Computed values

At the DFT-PBEsol level, LiScC (F-43m) (-1% uniaxial strain along [111]) shows a ΔE vs. the undeformed cell of 0.531 meV atom⁻¹ and a σ (uniaxial, tension positive) of -1.259 GPa.
At the DFT-HSE06 level, B4N2PAs (No. 156) (P = 12 GPa) shows a DOS near EF (about ±0.2 eV) of 0.016 states/eV per atom.
According to rVV10, GeBi2S4 (No. 166) (P = 1.5 GPa) (remark: without LO-TO splitting) has a maximum zone-center phonon frequency (no LO-TO splitting) of 266 cm-1.
At the evGW0@r2SCAN level, MgZn2S2Se (P3m1) (on the lattice of CdZn2S2Se) shows a calculated lowest direct bandgap of 3.150 eV.
According to HSE06+BSE, GaAsS4 (No. 82) (P = 4.5 GPa) has a binding energy E_bind of the lowest momentum-direct exciton of 0.327 eV and a 589 nm refractive index with excitonic contributions included of 2.848.
According to DFT-PBEsol, MgTi2Sn (No. 123) has a c13 of 74.14 GPa, a c33 of 148.1 GPa, a c44 of 87.60 GPa, a direction-averaged ωp of 4.136 eV, a Drude plasma frequency for light polarized in the basal plane of 4.385 eV and an ωp ∥ c of 3.587 eV.
According to DFT-HSE06, Li2CdSiSeTe3 (No. 8) has an atomic volume of 28.7 A^3/atom.
According to r2SCAN+rVV10, CaMnBr6 (No. 5) has an enthalpy of formation of -1.54 eV per atom.
According to BEEF-vdW, NbWSSe3 (No. 156) (-1.6% isotropic strain within the (0001) plane) has a DOS near EF (about ±0.2 eV) of 0.541 states/eV per atom, a ΔE vs. the undeformed cell of 7.221 meV atom⁻¹ and an avg. in-plane stress (+ = tension) of -3.199 GPa.
At the DFT-r2SCAN level, Cu2Ir (No. 63) shows a λ of 0.243 and an electron mean free path λ (300 K) of 6.812 nm.
At the DFT-PBEsol level, NaBiHf2O6 (No. 146) (+2% [11-20] uniaxial strain) shows a lowest zone-center optical phonon frequency (negative if imaginary) of 97.73 cm-1, an ε∞ (isotropic average) of 5.086 and an isotropically averaged refractive index n(λ → ∞) of 2.255.
According to r2SCAN+D3(BJ)-ATM, Ba2Ag5BiS6 (No. 12) (remark: doubtful: it includes the strain energy of another functional's geometry) has an enthalpy of formation of -0.93 eV per atom.
According to DFT-r2SCAN, LaCeIr2Ga6 (No. 38) has a maximum first-shell bond length around lanthanum of 3.441 Å.
At the DFT-r2SCAN level, Sc2Se2Te (No. 71) (+1.5% isotropic strain within the (100) plane) shows an atomic volume of 27.8 A^3/atom.
According to TASK, Ag2TeF6 (P-31m) has a hole effective mass mh* harmonically averaged over directions of 1.090 m₀.
At the DFT-r2SCAN level, ordered TiSi0.5Ge0.5 (No. 65) shows an enthalpy of formation of -0.50 eV per atom.
At the MACE-MPA-0 (machine-learned potential) level, TiHf2NbC4 (Pmm2) shows an enthalpy of formation of -0.86 eV per atom.
According to DFT-PBEsol, MgSc2In (No. 225) has a bulk modulus B of 66 GPa.
At the DFT-PBEsol level, LaCeNi2O6 (No. 155) shows a calculated density of 7.533 g/cm^3, an average nearest-neighbor distance ⟨dNN⟩ of 2.010 Å, a unit-cell edge length a of 5.424 Å, a c lattice constant of 12.78 Å, an average distance from La to its 9 nearest neighbors of 2.583 Å and an average distance from Ce to its 9 nearest neighbors of 2.531 Å.
According to DFT-HSE06, FrOsF6 (No. 166) (+1% isotropic strain within the (10-10) plane) has a c lattice constant of 8.518 Å, a calculated density of 5.187 g/cm^3, an average nearest-neighbor distance ⟨dNN⟩ of 2.050 Å, a minimum distance from F to its nearest neighbors of 1.880 Å, a maximum first-shell bond length around fluorine of 1.881 Å and an out-of-plane strain normal to (10-10) of -0.637 %.
At the DFT-r2SCAN level, RuAl2 (No. 225) shows an atomic volume of 16.4 A^3/atom.
According to PET-OMat-S (machine-learned potential), WIr2Ni (No. 123) (remark: without LO-TO splitting) has a maximum zone-center phonon frequency (no LO-TO splitting) of 192 cm-1.
According to PET-MAD-S 1.6 (machine-learned potential), GePb2Si2C4Sn (P1) (+1% uniaxial strain along [001], other dimensions held) has a ΔE vs. the undeformed cell of 1.167 meV atom⁻¹ and a σ (uniaxial, tension positive) of 2.264 GPa.
At the DFT-r2SCAN level, Ta4WRu (No. 123) shows an atomic volume of 16.8 A^3/atom.